1. SnBiSe3 (space group R-3), +1.6% biaxial strain in the (0001) plane, other dimensions held: PET-OMat-S+D3(BJ) (machine-learned potential) energy relative to the unstrained structure 4.187 meV per atom, mean in-plane normal stress in the tension-positive convention 1.373 GPa
2. Sc3Y2Ga2N7 (space group R3m), +1.2% biaxial strain in the (0001) plane: SevenNet-l3i5 (machine-learned potential) energy relative to the unstrained structure 3.968 meV per atom, mean in-plane normal stress in the tension-positive convention 4.353 GPa
3. orthorhombic HfO2 (space group Pca21), uniaxially strained by -2.25% along [001]: PET-OMat-S+D3(BJ) (machine-learned potential) energy relative to the unstrained structure 5.903 meV per atom, σ_uniaxial (tensile > 0) -7.509 GPa
4. rhombohedral Pb5SnZnSe7 (space group R3m), +2% strain along [0001], no Poisson relaxation: PET-OMAD-S (machine-learned potential) energy relative to the unstrained structure 2.434 meV per atom, σ_uniaxial (tensile > 0) 1.393 GPa
5. rhombohedral SnPb4Se5 (space group R-3m), uniaxially strained by -1.2% along [1-100]: GFN1-xTB (tight binding) energy relative to the unstrained structure 0.684 meV per atom, σ_uniaxial (tensile > 0) -0.676 GPa
6. enargite-type Cu3PSe4, (001) biaxial strain, ε_∥ = -3%, ε_⊥ = 0: PET-OMat-S (machine-learned potential) energy relative to the unstrained structure 19.01 meV per atom, mean in-plane normal stress in the tension-positive convention -5.127 GPa
7. orthorhombic LiMoPO (space group Pmma), (100) in-plane biaxial strain of -2.4%: PBEsol energy relative to the unstrained structure 10.15 meV per atom, mean in-plane normal stress in the tension-positive convention -4.888 GPa
8. tetragonal Pb3MgS4 (space group P4/mmm), (001) in-plane biaxial strain of +1%: MACE-MPA-0 (machine-learned potential) energy relative to the unstrained structure 1.796 meV per atom, mean in-plane normal stress in the tension-positive convention 1.106 GPa
9. alpha-Bi2SeO5 (space group Aem2), (010) in-plane biaxial strain of +1.5%: r2SCAN+D3(BJ) energy relative to the unstrained structure 2.051 meV per atom, mean in-plane normal stress in the tension-positive convention 1.367 GPa
10. monoclinic ZrMoSn2S8 (space group C2/m), +2.4% strain along [100], no Poisson relaxation: PET-MAD-S 1.6 (machine-learned potential) energy relative to the unstrained structure 3.710 meV per atom, σ_uniaxial (tensile > 0) 2.104 GPa
11. hexagonal diamond Si (space group P63/mmc), +2.25% shear deformation between [0001] and [1-100]: PET-OMat-S (machine-learned potential) energy relative to the unstrained structure 1.749 meV per atom, τ_shear 1.218 GPa
12. ilmenite CdSnO3, +2.4% strain along [1-100], no Poisson relaxation: PBEsol energy relative to the unstrained structure 5.841 meV per atom, σ_uniaxial (tensile > 0) 5.897 GPa